{"formula": "Cu(100) + 7.9 F/nm² (adsorbed on the bare surface)", "case": "1.01 nm² cell", "xc": "r²SCAN+rVV10", "remark": "from a provisional projection", "⟨ICOHP⟩ of F–Cu bonds, added F bound to 2 Cu [eV]": -1.69, "mean BO(F–Cu) by ICOBI, added F bonded to 2 Cu": 0.18}